Simulation summary

## IGZO (P2/m), magnesium replacing zinc paired with a vacant zinc site (Mg_{Zn}–Va_{Zn}), Ga and Zn ordered in rows, charge -1, spin 1/2, about C1 symmetry, nucleus: Zn with 4 O at 1.97 to 1.99 Å, 1.99 Å from the atom with the most spin
hybrid DFT (HSE06) results
remark: this charge is never the stable one
quadrupole coupling eQVzz/h of ⁶⁷Zn: 10.6 MHz
field-gradient asymmetry η: 0.22
net spin on the atom (in its Voronoi cell): 0.001 electrons
net s spin on the atom (in its PAW sphere): -0.004 electrons
net p spin on the atom (in its PAW sphere): -0.006 electrons
net d spin on the atom (in its PAW sphere): 0.010 electrons